Simulation summary

orthorhombic Y₇Pt₂Se₂ (Imm2, #44) was studied in r2SCAN+rVV10, where its formation energy equals -1.27 eV/atom. Within ensemble Monte Carlo (on r2SCAN's valleys corrected by HSE06), tetragonal In₂AlP₃ (I-4m2, #119) is found to have an electron drift velocity reduction from E_peak to 2E_peak (T = 600 K) of 8 %, a maximum electron drift velocity (T = 600 K) of 0.728 10⁷ cm/s, a field required for 90% of maximum electron velocity at 600 K of 43 kV/cm, an electron drift mobility in the field direction from Monte Carlo simulation at 600 K of 400 cm²/(V s), an average electron energy at 100 kV/cm and 600 K of 0.333 eV and an average electron velocity over the first 50 nm at 100 kV/cm and 600 K of 0.96 10⁷ cm/s. orthorhombic MnMoN₂ (Pbcm, #57) was studied in r2SCAN meta-GGA, where its calculated bandgap energy equals 0.61 eV. Within a fit to the RPA's screening (on r2SCAN's bands), PrGaO3 (R-3c) is found to have an inverse screening radius of 1.46 Å⁻¹. Within r2SCAN meta-GGA, orthorhombic La₅B₄N₉ (Pbcm, #57) is found to have a bulk modulus K of 133 GPa. The (112) surface plane of tetragonal PbTe₂ (I4/mcm, #140) was studied in r2SCAN+rVV10, where its E_surf equals 0.33 J/m2. Within HSE06 hybrid DFT, MgTa2N4 (Cmcm) is found to have a calculated bandgap energy of 1.33 eV. Within HSE06 hybrid DFT, beta-Li₂SO₄ (P2₁/c, #14) is found to have an ion-clamped dielectric constant of 2.13, a wavenumber of the lowest optical phonon at the Γ point of 79 cm-1 and a maximum phonon frequency ω_max at Γ (with NAC) of 1252 cm-1.